Simulation summary

HgZn2Te3 (space group P3m1) | DFT-r2SCAN | energy of formation: -0.4 eV/atom
Sc5PAs4 (space group Immm, orthorhombic) | DFT-PBEsol | density of states within about 0.4 eV of the Fermi level: 0.156 states/eV per atom
vanadium sulfide VS2 (space group Cmce, orthorhombic), nanosheet, 4 ML | rev-vdW-DF2 | cleavage energy: 0.5 J/m2
hafnium iridium boride Hf3Ir5B2 (space group P4/mbm, tetragonal), palladium substituting for iridium (12-fold site), doped with 5% palladium | AM05 | density of states within about 0.4 eV of the Fermi level: 0.353 states/eV per atom
intermetallic TaVFe (space group Imma, orthorhombic) | DFT-HSE06 | elastic Debye temperature: 363.0 K
(001)-oriented Ti6CN2 surface (space group P4_2/mnm, tetragonal), t_film = 13.7 Å | mBEEF | density of states within about 0.2 eV of the Fermi level: 0.686 states/eV per atom
intermetallic MgTiCu4In2 (space group P4/mmm, tetragonal), neutral copper vacancy, 32-atom cell, μi = μi(pure element) | PET-OMat-S (machine-learned potential) | defect formation energy: 0.3 eV
(100)-oriented intermetallic Sc2Pt2Ga surface (space group Immm, orthorhombic), t_film = 6.3 Å | HISS+SOC | density of states within about 0.2 eV of the Fermi level: 0.522 states/eV per atom
RuCrO4 (space group Cmmm), (100) surface, 12.6 Å film | r2SCAN+rVV10 (remark: doubtful) | work function: 6.2 eV
ScZr9In2 (space group P4/mmm) | MS-B86bl | density of states within about 0.4 eV of the Fermi level: 1.100 states/eV per atom
lead cadmium tin telluride PbCd3SnTe5 (space group Cm, monoclinic) | DFT-r2SCAN | density of states within about 0.4 eV of the Fermi level: 0.162 states/eV per atom
Zr2TiN (space group P63/mmc), (11-20) surface, 6.3 Å film | DFT-PBEsol | calculated band gap: 0.0 eV
(101)-oriented intermetallic ScMo2Al4 surface (space group I4/mmm, tetragonal), t_film = 8.2 Å | DFT-PBEsol | work function: 4.5 eV
Na5HCl4 (space group I4/mmm, tetragonal), neutral fluorine interstitial, 30-site supercell | DFT-r2SCAN (remark: doubtful) | net spin moment of the cell: 1 μB | largest spin moment on one atom: 0.291 μB
intermetallic Y5Ga3 (space group C2/m, monoclinic), neutral yttrium vacancy (site 4 of 4), 32-atom simulation cell, Y-rich chemical potentials | BEEF-vdW (remark: doubtful: it includes the strain energy of another functional's geometry) | defect formation energy: 2.6 eV
ZrSnSSe3 (space group Pm, monoclinic) | HSE06+D3 | calculated band gap: 1.3 eV
CoPt9Pd2 (space group P4/mmm), Ru substituting for Co, 1 in 4 | vdW-DF2 (remark: not the ground state) | density of states within about 0.4 eV of the Fermi level: 1.450 states/eV per atom | spin polarisation near the Fermi level: -8.73 % | largest spin moment on one atom: 1.954 μB
titanium selenide TiSe (space group P-6m2, hexagonal), tellurium substituting for selenium, 1/18 substitution | PET-OMat-S (machine-learned potential) | substitution energy: 1.3 eV
RuRh4Al5 (space group P4/mmm), (101) surface, 11.7 Å film | vdW-DF-cx | density of states within about 0.2 eV of the Fermi level: 0.432 states/eV per atom
(10-10)-oriented Bi2AsTe surface (space group R-3m, rhombohedral), t_film = 6.5 Å | DFT-HSE06 (remark: doubtful: it includes the strain energy of another functional's geometry) | surface energy: 0.3 J/m2
scandium manganese phosphide ScMn4P2 (space group P4_2/mnm, tetragonal), (001) face, t_film = 9.1 Å | SevenNet-l3i5 (machine-learned potential) | surface energy: 2.1 J/m2
B11 TiAg (space group P4/nmm), Sn substituting for Ag, 1 in 16 | PET-MAD-S 1.6 (machine-learned potential) | substitution energy: -0.2 eV
SnZnTe2, neutral Te vacancy (next to 3 Zn) in a sheet, 36-atom cell | DFT-r2SCAN | height between the outermost atoms: 5.405 Å | mean outward shift of the defect site's first shell of neighbours: 1.138 Å | largest shift of a host atom: 1.141 Å
LaNiO3 (space group R-3c), (11-20) surface, 5.4 Å film | DFT-r2SCAN | mean distance to the nearest neighbour: 1.971 Å | distance between the film's outermost nuclei: 4.709 Å | shortest distance between two atoms: 1.838 Å
Be6SeS5 (space group P31m) | r2SCAN+D3(BJ) | volume: 16 Å³/atom
potassium indium sulfide KInS (space group Cmcm, orthorhombic), (001) face, t_film = 6.0 Å | DFT-r2SCAN | electron affinity: 2.2 eV
RhPt5, (100) film, about 10 Å thick, with Ir for the outermost Pt | DFT-HSE06 | density of states within about 0.2 eV of the Fermi level: 0.954 states/eV per atom
magnesium niobium oxide Mg3Nb6O11 (space group P-3m1, trigonal) | r2SCAN+D3(BJ)-ATM | calculated widest gap near the Fermi level: 0.500 eV | calculated gap between filled and empty levels: 0.500 eV
Rh6Al6SiGe2 (space group R-3, rhombohedral) | DFT-HSE06 | energy of formation: -0.9 eV/atom
molybdenum selenide MoSe3 (space group Cmcm, orthorhombic) | DFT (LDA) | density of states within about 0.4 eV of the Fermi level: 0.581 states/eV per atom
intermetallic V2Pd3 (space group I4/mmm, tetragonal) | DFT-HSE06 | density of states within about 0.2 eV of the Fermi level: 0.659 states/eV per atom
hafnium zirconium titanium silicide HfZr2TiSi8 (space group Amm2, orthorhombic), niobium substituting for zirconium, 1/8 substitution | DFT-PBEsol | substitution energy: 0.8 eV